rev-vdW-DF2//r2SCAN+rVV10 predicts that (cyclopentadienyl)tris(dimethylamido)hafnium adsorbed on a full inhibitor layer of benzotriazole (bound by benzotriazole + OH* → C6H4N3* + H2O; 4.2 per nm²) on non-crystalline HfO2 with 6.7 surface OH groups per square nanometer (1.19 nm² cell) (remark: not checked against measurements; one patch of a glass that a learned potential made) has a molecular adsorption energy (negative if bound) of -0.83 eV.